Computed values

optB88-vdW//r²SCAN+rVV10 run on bare tungsten(110), reaction SiMe2(tBu)(NMe2) → SiMe2(tBu)* + NMe2* (SiMe2(tBu)(NMe2) = (tert-butyl)(dimethylamino)dimethylsilane), 1.13 nm² surface unit cell (remark: not checked against measurements) finished: reaction energy with the products still adsorbed, referenced to the separated reactants = -1.93 eV
rev-vdW-DF2//r²SCAN+rVV10 run on bare Ru(0001), reaction Ru(tmm)(CO)3 → Ru(tmm)(CO)3* (between the inhibitors; Ru(tmm)(CO)3 = tricarbonyl(trimethylenemethane)ruthenium) at a full inhibitor layer of acetone (bound by acetone → C3H5O* + ½ H2; 4.4 per nm²), less one molecule per cell,, 1.57 nm² cell (remark: not checked against measurements; a lower path may exist; the inhibitors move aside, over an unknown barrier; the top may be a constrained point on the way into the layer) finished: transition-state energy referenced to the reactants at infinite separation = 0.24 eV, reaction barrier from the adsorbed state = 0.90 eV
rev-vdW-DF2//r²SCAN+rVV10 run on amorphous HfO₂ with 6.7 OH/nm², reaction GaCl3 → GaCl2* + Cl* at a full inhibitor layer of (dimethylamino)trimethylsilane (bound by SiMe3(NMe2) + H* → SiC3H9* + C2H7N; 2.5 per nm²), less one molecule per cell,, 1.19 nm² surface unit cell (remark: not checked against measurements; from a constrained structure, not a true saddle; one patch of a glass that a learned potential made) finished: transition-state energy referenced to the reactants at infinite separation = -1.49 eV, ΔE‡ shift of the TS level by the inhibitor (inhibited − uninhibited, best site on each) = -0.14 eV
transition-state theory on optB88-vdW//r²SCAN+rVV10 run on SiOCH, modeled as methylated amorphous SiO₂ with 2.8 Si-CH₃ and 1.4 OH per nm², reaction O-[C3H9Si]* + Ir(MeCp)(chd) → O-Ir(chd)* + [C3H9Si]MeCp (Ir(MeCp)(chd) = (1,3-cyclohexadiene)(methylcyclopentadienyl)iridium) at a full inhibitor layer of (dimethylamino)trimethylsilane (bound by SiMe3(NMe2) + H* → SiC3H9* + C2H7N; 0.7 per nm²), at a gas pressure of 10 Pa, in a 1.45 nm² simulation cell (remark: not checked against measurements; a higher saddle may lie on the way; one patch of a glass that a learned potential made; the slab may have a lower form; with estimated vibrations) finished: lg(r_net / s⁻¹) per site, competing pathways excluded, T = 150 °C = -30.2, lg(r_net / s⁻¹) per site, competing pathways excluded, T = 250 °C = -24.7, lg(r_net / s⁻¹) per site, competing pathways excluded, T = 350 °C = -20.9
r²SCAN+rVV10 run on pristine TiN(100), reaction MoO2Cl2 → MoO2Cl* + Cl* at a full inhibitor layer of octylphosphonic acid (bound by OctPO3H2 → PC8H18O3* + ½ H2; 5.0 per nm²), less one molecule per cell,, 1.78 nm² surface unit cell (remark: not checked against measurements; its electronic state is in doubt) finished: reaction energy with the products still adsorbed, referenced to the separated reactants = -0.13 eV
transition-state theory on r²SCAN+rVV10 run on bare Cu(111), reaction HfCp(NMe2)3 → C11H22HfN3* + H* (by C-H scission; HfCp(NMe2)3 = (cyclopentadienyl)tris(dimethylamido)hafnium) at a full inhibitor layer of isopropanol (bound by iPrOH → C3H7O* + ½ H2; 3.4 per nm²), 1.48 nm² cell, gas at 10 Pa (remark: not checked against measurements; the inhibitors move aside, over an unknown barrier; with estimated vibrations) finished: Arrhenius activation energy E_a with the adsorbed state as initial state, T = 250 °C = 1.01 eV, log10 of the prefactor of the reaction from the adsorbed state in s⁻¹ at 250 °C = 12.7, log10 of the forward rate constant from the adsorbed state (s⁻¹) at 250 °C = 3.0, log10 of the probability of reaction per gas-surface collision at 250 °C = -10.8
transition-state theory on ωB97M-V//r²SCAN+rVV10 run on Si(100)-(2×1), with one H on each dimer atom, carrying the product of Ru(PhEt)(Et-chd) → Ru(PhEt)* + Et-chd, H2 adsorbed, 1.18 nm² cell (remark: not checked against measurements; the precursor's own reaction is doubtful) finished: Arrhenius activation energy for molecular desorption (250 °C) = 0.03 eV, decadic logarithm of the molecular desorption rate constant in s⁻¹ at 150 °C = 12.1, decadic logarithm of the molecular desorption rate constant in s⁻¹ at 250 °C = 12.2, decadic logarithm of the molecular desorption rate constant in s⁻¹ at 350 °C = 12.2, decadic logarithm of the molecular desorption rate constant in s⁻¹ at 450 °C = 12.2
transition-state theory on optB88-vdW//r²SCAN+rVV10 run on bare molybdenum(110), reaction [C4H9S]* + AlCl3 → Cl* + [C4H9S]AlCl2* at a full inhibitor layer of butanethiol (bound by BuSH → C4H9S* + ½ H2; 5.9 per nm²), less one molecule per cell,, at a gas pressure of 10 Pa, in a 1.54 nm² simulation cell (remark: not checked against measurements; from a constrained structure, not a true saddle; the rate leaves out the wait in a deeper state, so may be far too fast; the top may be a constrained point on the way into the layer; with estimated vibrations) finished: log10 of the forward rate constant from the adsorbed state (s⁻¹) at 250 °C = 7.1
r²SCAN+rVV10 run on bare cobalt(0001), reaction Mo(NtBu)2(NMe2)2 → C12H29MoN4* + H* (by C-H scission; Mo(NtBu)2(NMe2)2 = bis(tert-butylimido)bis(dimethylamido)molybdenum), 1.47 nm² surface unit cell finished: C–H separation at the saddle point for the bond that breaks = 1.57 Å, lower bound on the imaginary frequency of the transition state = 1017 cm-1
transition-state theory on r²SCAN+rVV10 run on Ru(chd)(CO)₂*-decorated amorphous Al₂O₃ (7.2 OH per nm²), made by Ru(chd)(CO)₃ → Ru(chd)(CO)₂* + CO, reaction Ru(chd)(CO)2* + H2 → Ru(chd)(CO)(H2)* + CO, at a gas pressure of 10 Pa, in a 1.11 nm² simulation cell (remark: not checked against measurements; one patch of a glass that a learned potential made; the ligand could probably leave far faster unaided; the slab has a lower form) finished: log10 of the prefactor of the reaction from the adsorbed state in s⁻¹ at 250 °C = 13.4, log10 of the forward rate constant from the adsorbed state (s⁻¹) at 250 °C = -4.6
ωB97M-V//r²SCAN+rVV10 run on a-Si₃N₄ surface bearing 4.3 NH₂ groups and 4.3 NH groups per nm², reaction N-H* + HfCp(NMe2)3 → N-Hf(C5H5)(NMe2)2* + HNMe2 (HfCp(NMe2)3 = (cyclopentadienyl)tris(dimethylamido)hafnium) at a full inhibitor layer of octylphosphonic acid (bound by OctPO3H2 + NH2* → PC8H18O3* + NH3; 4.3 per nm²), less one molecule per cell,, 1.16 nm² surface unit cell (remark: not checked against measurements; from a constrained structure, not a true saddle; its edge-sharing tetrahedra may be unusually reactive; one patch of a glass that a learned potential made; the reference layer relaxed to a lower form; the slab has a lower form) finished: transition-state energy referenced to the reactants at infinite separation = 5.26 eV, reaction barrier from the adsorbed state = 6.11 eV, ΔE‡ shift of the TS level by the inhibitor (inhibited − uninhibited, best site on each) = 5.80 eV
transition-state theory on r²SCAN+rVV10 run on amorphous MoO3 with 4.1 OH per nm² (a model of molybdenum's native oxide), carrying the product of O-H* + Ru(tmm)(CO)3 → O-Ru(CO)3(tmm·H)*, reaction Ru(CO)3(tmm·H)* + H2 → RuH(CO)3* + tmm·H2, at a gas pressure of 10 Pa, in a 1.46 nm² simulation cell (remark: not checked against measurements; one patch of a glass that a learned potential made) finished: lg(r_net / s⁻¹) per site, competing pathways excluded, T = 150 °C = -11.2, lg(r_net / s⁻¹) per site, competing pathways excluded, T = 250 °C = -8.5, lg(r_net / s⁻¹) per site, competing pathways excluded, T = 350 °C = -6.7, lg(r_net / s⁻¹) per site, competing pathways excluded, T = 450 °C = -5.4